Simulation summary

Calculations on the barium manganese arsenide BaMn$_{2}$As$_{2}$ in I4/mmm, no. 139 (-1% biaxial strain in the (001) plane) with PBEsol yield a lattice strain Δd/d$_{0}$ of the (001) planes of 0.939 %.
Calculations on BaAl4 in I4/mmm (+3% biaxial strain in the (001) plane) with LDA yield a lattice strain Δd/d$_{0}$ of the (001) planes of -2.337 %.
With PBEsol, we obtain for Co4NiSi10 in I4/m (-0.75% biaxial strain in the (001) plane) a lattice strain Δd/d$_{0}$ of the (001) planes of 0.953 %.
With PBE, we obtain for the Ti-Nb-Co-Al compound TiNbCo$_{4}$Al$_{2}$ in P$\bar{4}$m2, no. 115 (+0.5% biaxial strain in the (001) plane) a lattice strain Δd/d$_{0}$ of the (001) planes of -0.540 %.
With LDA, we obtain for NdZnSbO in P4/nmm (+1.5% biaxial strain in the (001) plane) a lattice strain Δd/d$_{0}$ of the (001) planes of -1.727 %.
Calculations on SrCuZnGe2 in I-4m2 (-0.75% biaxial strain in the (001) plane) with PBEsol (remark: doubtful) yield a lattice strain Δd/d$_{0}$ of the (001) planes of 0.529 %.
With PBEsol, we obtain for Mg2SnSiN4 in I-4 (+3% biaxial strain in the (001) plane) a lattice strain Δd/d$_{0}$ of the (001) planes of -4.510 %.
Calculations on Mg6CdZnO8 in P4/mmm (+1.5% biaxial strain in the (001) plane) with PBE yield a lattice strain Δd/d$_{0}$ of the (001) planes of -1.177 %.
With PBEsol, we obtain for MoCSi in I4mm, no. 107 (-1.6% biaxial strain in the (001) plane) a lattice strain Δd/d$_{0}$ of the (001) planes of 1.004 %.
With PBE, we obtain for cristobalite-type BPO$_{4}$ in I$\bar{4}$, no. 82 (-3% biaxial strain in the (001) plane) a lattice strain Δd/d$_{0}$ of the (001) planes of 1.691 %.
With PBEsol, we obtain for Pt$_{2}$NCl in P$\bar{4}$m2, no. 115 (+0.8% biaxial strain in the (001) plane) a lattice strain Δd/d$_{0}$ of the (001) planes of -0.832 %.
With PBEsol, we obtain for the scandium indium aluminum nitride ScInAlN$_{3}$ in I4mm, no. 107 (+1.5% biaxial strain in the (001) plane) a lattice strain Δd/d$_{0}$ of the (001) planes of -1.198 %.
With PBEsol, we obtain for Mg3Ag13 in P4mm (-3% biaxial strain in the (001) plane) a lattice strain Δd/d$_{0}$ of the (001) planes of 4.143 %.
With PBEsol, we obtain for the Mn-Co-Ni compound MnCoNi$_{2}$ in Pmmm, no. 47 (-2.4% biaxial strain in the (001) plane) (remark: not the ground state) a lattice strain Δd/d$_{0}$ of the (001) planes of 1.397 %.
Calculations on the mercury manganese telluride HgMnTe$_{2}$ in P$\bar{4}$m2, no. 115 (-0.75% biaxial strain in the (001) plane) with PBE yield a lattice strain Δd/d$_{0}$ of the (001) planes of 1.035 %.
Calculations on the barium strontium tin oxide BaSr$_{2}$Sn$_{3}$O$_{9}$ in P4/mmm, no. 123 (-0.8% biaxial strain in the (001) plane) with PBEsol yield a lattice strain Δd/d$_{0}$ of the (001) planes of 0.453 %.